DFT results

Calculations on Ti2CuAl in P4/mmm with HSE06 yield an E$_{form}$ of -0.19 eV atom⁻¹.
Calculations on As$_6$CdGe$_3$MgZn in P1 with r2SCAN yield an E$_{form}$ of -0.19 eV atom⁻¹.
Calculations on AuClCs$_4$I$_2$ in P2/m with PBEsol yield an E$_{form}$ of -1.38 eV atom⁻¹.
With RPA@r2SCAN, we obtain for BiCoS in Pmn2$_1$ an E$_{form}$ of -0.28 eV atom⁻¹.
Calculations on As$_4$B$_2$Ga$_3$Sb in R3m with PBEsol yield an E$_{form}$ of 0.09 eV atom⁻¹.
Calculations on AuLa$_3$Ni$_2$ in P4/mmm with HSE06 yield an E$_{form}$ of -0.38 eV atom⁻¹.
With SevenNet-l3i5 (machine-learned potential), we obtain for LaYO3 in P2/m an E$_{form}$ of -3.44 eV atom⁻¹.
With vdW-DF-cx, we obtain for CsVSe2 in C2/c (remark: doubtful: it includes the strain energy of another functional's geometry) an E$_{form}$ of -0.92 eV atom⁻¹.
With SCAN, we obtain for ordered MgSe$_{0.5}$Te$_{0.5}$ in R3m (remark: doubtful: it includes the strain energy of another functional's geometry) an E$_{form}$ of -1.19 eV atom⁻¹.
With r2SCAN, we obtain for Mo$_2$PtTa in Ama2 an E$_{form}$ of -0.26 eV atom⁻¹.
With RPA@r2SCAN, we obtain for Cu2Al3 in P-3m1 an E$_{form}$ of -0.16 eV atom⁻¹.
Calculations on C$_2$SSiV$_4$ in P$\bar{6}$m2 with r2SCAN yield an E$_{form}$ of -0.73 eV atom⁻¹.
Calculations on InIrSrTi in F$\bar{4}$3m with PET-OMat-S (machine-learned potential) yield an E$_{form}$ of 0.01 eV atom⁻¹.
Calculations on Ag$_2$InNi in I4/mmm with optB86b-vdW yield an E$_{form}$ of 0.04 eV atom⁻¹.
Calculations on Br$_2$ClCs$_2$IPb in I4mm with r2SCAN yield an E$_{form}$ of -1.72 eV atom⁻¹.
With PET-OMat-S (machine-learned potential), we obtain for N$_2$Ti$_3$ in R$\bar{3}$c an E$_{form}$ of -1.51 eV atom⁻¹.
With optB88-vdW, we obtain for ordered Rb$_{0.5}$K$_{0.5}$TlAu$_2$Te$_2$ in C2/m (remark: doubtful: it includes the strain energy of another functional's geometry) an E$_{form}$ of -0.43 eV atom⁻¹.
Calculations on As$_2$Ga$_5$N$_2$P in R3m with HSE06 yield an E$_{form}$ of -0.18 eV atom⁻¹.
With r2SCAN+rVV10, we obtain for CrRh$_2$ in Cmcm an E$_{form}$ of -0.01 eV atom⁻¹.
With PET-OMat-S (machine-learned potential), we obtain for Cu$_4$Mg$_3$Zr in Im$\bar{3}$m an E$_{form}$ of -0.03 eV atom⁻¹.
With HSE06, we obtain for AgLa$_3$Mg$_2$ in P4/mmm an E$_{form}$ of -0.21 eV atom⁻¹.
With mBEEF, we obtain for ordered In$_{0.6}$Al$_{0.4}$N in I$\bar{4}$m2 (remark: doubtful: it includes the strain energy of another functional's geometry) an E$_{form}$ of -0.58 eV atom⁻¹.
With r2SCAN, we obtain for BaRhZn$_2$ in R$\bar{3}$m an E$_{form}$ of -0.37 eV atom⁻¹.
Calculations on RuW$_3$ in Immm with r2SCAN yield an E$_{form}$ of 0.16 eV atom⁻¹.
Calculations on MgTe$_4$Tl$_2$ in R$\bar{3}$m with BEEF-vdW yield an E$_{form}$ of -0.26 eV atom⁻¹.
Calculations on CaO$_2$Sn in Pmmn with r2SCAN+D3(BJ) (remark: doubtful: it includes the strain energy of another functional's geometry) yield an E$_{form}$ of -2.25 eV atom⁻¹.
Calculations on Hf$_4$HgPd in P4/mmm with HSE06 yield an E$_{form}$ of -0.40 eV atom⁻¹.
Calculations on Be3Cd2STe4 in Cm with MACE-MPA-0 (machine-learned potential) yield an E$_{form}$ of -0.41 eV atom⁻¹.
Calculations on Co$_2$Ni$_3$Ti$_3$ in P$\bar{6}$2m with LDA (remark: doubtful: it includes the strain energy of another functional's geometry) yield an E$_{form}$ of -0.37 eV atom⁻¹.
With LDA, we obtain for AuNiPdSn$_2$ in P3m1 an E$_{form}$ of -0.22 eV atom⁻¹.
Calculations on ordered Mg$_{0.2}$Zn$_{0.8}$Se$_{0.4}$Te$_{0.6}$ in R3m with MS2 (remark: doubtful: it includes the strain energy of another functional's geometry) yield an E$_{form}$ of -0.56 eV atom⁻¹.
With HSE06, we obtain for Ta4C2PS in No. 187 (remark: doubtful: it includes the strain energy of another functional's geometry) an E$_{form}$ of -0.86 eV atom⁻¹.